Simulation summary

With r²SCAN, we obtain for an hcp Ru bicrystal boundary of symmetric tilt type, GB plane (20-25), tilt axis [1-210] (remark: this method missed its lab check) an excess energy of the grain boundary per unit area of 1.592 J/m2 and an excess volume per unit interface area of 0.17 Å.
With DD-r2SCAN, we obtain for the point defect Pt_Hf in hafnium zirconate [Pc] (M_tot = 0 μ_B at q = 0, M_tot = 1 μ_B at q = -1) a charge-state transition level (0/1-) referenced to the VBM of 3.13 eV and a charge-state transition level (0/1-) under the CBM of 3.20 eV.
With HSE06 on r2SCAN geometries, we obtain for a Ga atom (neighbours O at 1.82, 1.83, 1.84 and 1.88 Å; nearest metal Zn at 2.99 Å; 4.72 Å from the defect) at an O vacancy (charge +1; the missing O was bonded to 3 Ga; nearest metals Ga at 1.8 Å, Ga at 2.0 Å, Ga at 2.1 Å, Zn at 3.3 Å and Zn at 3.6 Å) in non-crystalline Ga-Zn oxide of metal composition Ga:Zn = 1:1 (remark: a learned potential made the glass; this form is never the stable one in HSE06) a spin-up minus spin-down s-electron count in the atomic PAW sphere of 0.003 electrons, a l = 1 projected spin population in the atom's PAW augmentation sphere of 0.003 electrons and a net spin of d character in the atom's projector augmented-wave sphere of 0.001 electrons.
With TASK, we obtain for an O dangling bond (backed by one Si) near the interface of amorphous SiO2 on monolayer MoS2 (1.5 Å into the amorphous SiO2 from interface 1) (remark: one site in one model; shallow levels aren't counted; a metastable neutral radical may be missing) an energetically favoured defect charge q throughout the energy gap of single-layer MoS2 of -1 e.
With r²SCAN, we obtain for Br on C's site in 3C-SiC [F-43m] a N_unpaired (q = +3) of 0.0, a N_unpaired (q = +2) of 1, a N_unpaired (q = +1) of 0.0 and a Br local moment for q = +2 (PAW sphere) of 0.01 Bohr magnetons.
Calculations on Pca2₁ Hf0.75Zr0.25O2 with 6.25% La on cation sites, compensated by vacancies on 1.56% of O sites (zero pressure, one Hf23Zr7La2O63 SQS) with r2SCAN+rVV10 (remark: not checked against measurements) yield an a-axis length of 5.272 Å, a b-axis lattice constant of 5.055 Å and a cell length c of 5.098 Å.
With RPBE//rev-vdW-DF2, we obtain for the splitting of SiH3CH3* into CH3* and SiH3* on the NbSi2(10-12) surface with silicon as the outermost layer (remark: not checked against measurements) a ΔrE for separately adsorbed species of -0.29 eV.
Calculations on the reaction SiH2Cl2(g) → SiH2Cl* + Cl* (dissociative adsorption) at the two atoms of one dimer (bare Si and bare Si) on otherwise H-covered Si0.5Ge0.5(001)-2×1 (2.46 nm² cell) with HSE06-D3(BJ)//r2SCAN+rVV10 (remark: not checked against measurements; one random arrangement of the alloy) yield a precursor-state adsorption energy before reaction (negative = bound) of -0.56 eV and an E(product) − E(separated reactants) of -2.53 eV.